With r2SCAN+rVV10, we obtain for CaAl2Se4 (space group Ama2) a magnetic moment per atom of 0.00 Bohr magnetons per atom.
Calculations on KLuHgTe3 (space group R3m) with r2SCAN yield a magnetic moment per atom of 0.00 Bohr magnetons per atom.
Calculations on ErNi2Ge2 (space group I4/mmm) with PBE (remark: 4f moments left out) yield a magnetic moment per atom of 0.00 Bohr magnetons per atom.
Calculations on infinite-layer SrFeO2 (space group P4/mmm) with HSE06 yield a magnetic moment per atom of 0.00 Bohr magnetons per atom.
Calculations on NbMo2O6 (space group P42/mnm) with r2SCAN yield a magnetic moment per atom of 0.00 Bohr magnetons per atom.
With PBE, we obtain for rock-salt HfC (space group Fm-3m) a magnetic moment per atom of 0.00 Bohr magnetons per atom.
Calculations on ZrMoTe2S2 (space group P3m1) with r2SCAN yield a magnetic moment per atom of 0.00 Bohr magnetons per atom.
With r2SCAN+U, we obtain for CuCrF6 (space group P2221) a magnetic moment per atom of 0.00 Bohr magnetons per atom.